InHgAsS3 (Cc), (001) plane strained biaxially by -0.75% / GGA-PBE / volume per atom 26.4 A^3/atom